DFT results

At the r²SCAN+SOC level, the point defect V<sub>Cd</sub><sup>×</sup> (next to 2 S and 2 Te) in Cd<sub>2</sub>Hg<sub>2</sub>STe<sub>3</sub> (Pmm2, No. 25) (32-atom simulation cell, with respect to the elemental phases) (remark: doubtful: it includes the strain energy of another functional's geometry) shows an E<sub>f</sub> of 2.61 eV. According to r2SCAN, the point defect V<sub>As</sub><sup>×</sup> (site 1 of 3) in Ba<sub>2</sub>AgCu<sub>3</sub>As<sub>4</sub> (P-4m2, No. 115) (30-atom simulation cell, with respect to the elemental phases) has an E<sub>f</sub> of 0.68 eV. At the r2SCAN level, the point defect V<sub>O</sub><sup>×</sup> (next to 1 Fe and 1 Ta) in Ba<sub>3</sub>FeTa<sub>2</sub>O<sub>9</sub> (P-3m1, No. 164) (30-atom simulation cell, with respect to the elemental phases) (remark: doubtful: the reference from which the result counts may be unsound) shows an E<sub>f</sub> of 6.23 eV. At the r2SCAN level, the point defect V<sub>Ge</sub><sup>×</sup> (site 6 of 6) in SnSi<sub>2</sub>Ge<sub>3</sub> (Pmm2, No. 25) (24-atom simulation cell, with respect to the elemental phases) shows an E<sub>f</sub> of 2.74 eV. According to rMS-RPBEl, the point defect V<sub>Ga</sub><sup>×</sup> in Mg<sub>3</sub>PdGa<sub>2</sub>Al<sub>3</sub> (P31m, No. 157) (27-atom simulation cell, with respect to the elemental phases) (remark: doubtful: it includes the strain energy of another functional's geometry) has an E<sub>f</sub> of 1.21 eV. According to OFR2, the point defect N<sub>i</sub><sup>×</sup> in Ta<sub>8</sub>Mo (I4/mmm, No. 139) (27-atom simulation cell, with respect to the elemental phases) (remark: doubtful: it includes the strain energy of another functional's geometry) has an E<sub>f</sub> of -2.90 eV. At the r²SCAN-L level, a neutral Rh vacancy (next to 11 Pt and 1 Rh) in Rh3Pt13 (Amm2) (32-atom cell, Rh-rich) (remark: doubtful: it includes the strain energy of another functional's geometry) shows an E<sub>f</sub> of 0.51 eV. At the HSE06+D3(BJ) level, a neutral vacancy on the As sublattice (next to 3 Mo) in As2 Br2 Mo1 W1 (P3m1) (24-atom host supercell, chemical potentials taken from the elemental phases) (remark: doubtful: it includes the strain energy of another functional's geometry) shows an E<sub>f</sub> of 3.22 eV. According to r2SCAN, the point defect Y<sub>i</sub><sup>×</sup> in Y<sub>4</sub>AsSe<sub>3</sub> (Pm-3m, No. 221) (32-atom simulation cell, with respect to the elemental phases) has an E<sub>f</sub> of 6.11 eV. At the r²SCAN+rVV10 level, a neutral Pt-on-Te antisite (site 2 of 2) in Pt3S2Se2Te2 (P3m1) (36-atom cell, from the pure elements) shows an E<sub>f</sub> of 1.10 eV. According to r2SCAN, the point defect S<sub>i</sub><sup>×</sup> in BaMgSiS<sub>4</sub> (P2<sub>1</sub>/m, No. 11) (28-atom simulation cell, with respect to the elemental phases) has an E<sub>f</sub> of 0.41 eV. According to MACE-MPA-0 (machine-learned potential), a neutral Nb vacancy (site 3 of 3) in Ta3Nb5 (P4/mmm) (32-atom cell, Nb-rich) has an E<sub>f</sub> of 2.70 eV. According to PET-OMat-S (machine-learned potential), the point defect V<sub>H</sub><sup>×</sup> (site 1 of 2) in beta-rubidium silanide (30-atom simulation cell, with respect to the elemental phases) has an E<sub>f</sub> of 1.13 eV. According to PBEsol, the point defect V<sub>Pt</sub><sup>×</sup> (10-fold site) in LaPt<sub>3</sub>Sn (P4mm, No. 99) (30-atom simulation cell, with respect to the elemental phases) has an E<sub>f</sub> of 1.66 eV. According to MACE-MPA-0 (machine-learned potential), a neutral Cu vacancy in ZrNiCuZn (F-43m) (32-atom cell, from the pure elements) has an E<sub>f</sub> of 0.11 eV. At the N12 level, the point defect V<sub>Ba</sub><sup>×</sup> (12-fold site) in Ba<sub>3</sub>Al<sub>2</sub>Sn<sub>3</sub> (P2<sub>1</sub>/m, No. 11) (32-atom simulation cell, with respect to the elemental phases) (remark: doubtful: it includes the strain energy of another functional's geometry) shows an E<sub>f</sub> of 2.43 eV. According to SG4, the point defect Al<sub>Rh</sub><sup>×</sup> in LaRhPd<sub>2</sub>Al<sub>4</sub> (R-3m, No. 166) (32-atom simulation cell, with respect to the elemental phases) (remark: doubtful: it includes the strain energy of another functional's geometry) has an E<sub>f</sub> of 2.10 eV. According to r2SCAN, the point defect V<sub>Au</sub><sup>×</sup> in AuGeAs<sub>2</sub> (I-42d, No. 122) (32-atom simulation cell, with respect to the elemental phases) has an E<sub>f</sub> of 1.08 eV. At the MACE-MPA-0 (machine-learned potential) level, a neutral Co-on-Nb antisite in NbCo7 (Fm-3m) (32-atom cell, Nb-rich) shows an E<sub>f</sub> of 0.17 eV. At the r2SCAN level, a neutral Mn-on-Co antisite in Mn2CoPtNi2Al2 (P-4m2) (32-atom cell, from the pure elements) (remark: doubtful: it includes the strain energy of another functional's geometry) shows an E<sub>f</sub> of 1.36 eV. At the r²SCAN+SOC level, the point defect V<sub>Mo</sub><sup>×</sup> in Nb<sub>3</sub>MoN<sub>4</sub> (P-6m2, No. 187) (32-atom simulation cell, with respect to the elemental phases) shows an E<sub>f</sub> of -0.40 eV. According to PET-OMat-S (machine-learned potential), a neutral Sb vacancy (site 1 of 2) in Zr3Pd4Sb4 (I-42m) (33-atom cell, from the pure elements) has an E<sub>f</sub> of 3.66 eV. According to PET-OMat-S (machine-learned potential), the point defect V<sub>Ru</sub><sup>×</sup> in Ti<sub>2</sub>Ru (P4/mmm, No. 123) (Ti-rich limit, 24-atom supercell) has an E<sub>f</sub> of 1.32 eV. According to r²SCAN+SOC, a neutral Si vacancy (next to 2 Ge, 4 Mo, 4 Ru and 4 Si) in Mo2Ru3Si3Ge2 (P2/m) (30-atom cell, from the pure elements) (remark: doubtful: it includes the strain energy of another functional's geometry) has an E<sub>f</sub> of 1.66 eV. At the PBEsol level, the point defect O<sub>i</sub><sup>×</sup> in SrPt<sub>3</sub>Si<sub>2</sub> (P6<sub>3</sub>/mmc, No. 194) (36-atom simulation cell, with respect to the elemental phases) shows an E<sub>f</sub> of -3.27 eV. At the HSE06 level, the point defect V<sub>Zr</sub><sup>×</sup> (site 3 of 3) in Zr<sub>10</sub>Ga<sub>6</sub>N (P-31m, No. 162) (34-atom simulation cell, with respect to the elemental phases) (remark: doubtful: it includes the strain energy of another functional's geometry) shows an E<sub>f</sub> of 3.96 eV. At the r²SCAN+SOC level, the point defect Rh<sub>Cu</sub><sup>×</sup> (site 2 of 2) in BaRhCu<sub>2</sub> (R3m, No. 160) (32-atom simulation cell, with respect to the elemental phases) (remark: doubtful: it includes the strain energy of another functional's geometry) shows an E<sub>f</sub> of -0.12 eV. At the HSE06+D3(BJ) level, the point defect V<sub>Hf</sub><sup>×</sup> (site 4 of 4) in Hf<sub>4</sub>S<sub>5</sub>Te<sub>3</sub> (Pm, No. 6) (24-atom simulation cell, with respect to the elemental phases) (remark: doubtful: it includes the strain energy of another functional's geometry) shows an E<sub>f</sub> of 5.45 eV. At the PET-MAD-S 1.6+D3(BJ) (machine-learned potential) level, the point defect V<sub>Au</sub><sup>×</sup> in RbAu<sub>3</sub>Si (R3, No. 146) (35-atom simulation cell, with respect to the elemental phases) shows an E<sub>f</sub> of 0.17 eV. According to r²SCAN+rVV10, the point defect V<sub>Se</sub><sup>×</sup> (site 4 of 8) in NbWMo<sub>2</sub>Se<sub>8</sub> (Cm, No. 8) (24-atom simulation cell, with respect to the elemental phases) has an E<sub>f</sub> of 3.46 eV. According to r2SCAN, the point defect V<sub>Fe</sub><sup>×</sup> in Fe<sub>3</sub>CuSb<sub>12</sub> (R-3, No. 148) (32-atom simulation cell, with respect to the elemental phases) (remark: doubtful) has an E<sub>f</sub> of 0.96 eV. At the PBEsol level, the point defect Mg<sub>i</sub><sup>×</sup> in Mg<sub>3</sub>Zr (P4/mmm, No. 123) (Zr-rich limit, 32-atom supercell) (remark: doubtful) shows an E<sub>f</sub> of 2.47 eV.